Calculated properties

| compound | case | functional | remark | result |
|---|---|---|---|---|
| bare monoclinic-phase HfO₂ (001) substrate | surface Hf atom (bonded to 5 O, and to F and C of the adsorbate; 1.4 Å below the adsorbate-free surface's top heavy atom) beside reacted hexafluorobutadiene (split into C4F4 (on Hf and O) and 2 × F (on Hf)), coverage 0.95 × 10¹⁴ cm⁻² | HSE06 ΔSCF on r2SCAN+rVV10 geometries | its lab check passed, but had no case like this; the surface is metastable, as it has a lower form; its calibration, in a metal, may not carry over; other products may be lower; less sure for a transition metal in a compound | Hf 4f7/2 BE (vs. E_vac of the adsorbate-free surface, one-point calibration to experiment) 22.40 eV |
| amorphous InGaZnO4 of low density (5.24 g/cm³) | O atom (neighbours Ga at 1.88 Å (which has 4 O), In at 2.10 Å (6 O), Zn at 2.22 Å (5 O), In at 2.36 Å (5 O); 2.82 Å from the defect) at an O vacancy (charge +2; the missing O was bonded to 1 In, 1 Ga and 2 Zn; nearest metals In at 2.3 Å, Zn at 2.4 Å, Zn at 2.5 Å, Ga at 2.8 Å and Zn at 3.4 Å), 1 eV broadening, energy scale calibrated to ZnO's measured peak | LAK with a full core hole on r2SCAN geometries | not checked against measurements; a learned potential made the glass | O K-edge absorption cross section at the 1st of 3 peaks 0.96 Mb; O K-edge absorption cross section at the 2nd of 3 peaks 0.72 Mb; peak absorption cross section σ_peak at the oxygen K edge (3rd peak out of 3) 0.41 Mb |
| self-trapped holes (a peroxide at charge +2) in amorphous In-Ga oxide (In:Ga = 1:5) | on atoms within a few Å of an O site at the VBM, initially bonded to Ga (1.85 Å), Ga (1.90 Å) and In (2.23 Å) | DD-PBE0 | a learned potential made the glass; not checked against measurements, and a related check on crystals missed; a single hole may be bound too weakly; one site in one model | effective correlation energy U -0.66 eV |
| aluminum nitride (AlN) | substitutional silicon on the aluminum site adjacent to substitutional calcium on the aluminum site, charge state +1, total spin 1/2, approximate point group C1 | PBEsol on HSE06 geometries | - | combined contribution of all aluminum atoms to the net spin magnetisation 0.01 electrons; combined contribution of all calcium atoms to the net spin magnetisation 0.05 electrons; combined contribution of all nitrogen atoms to the net spin magnetisation 0.94 electrons; combined contribution of all silicon atoms to the net spin magnetisation 0.00 electrons |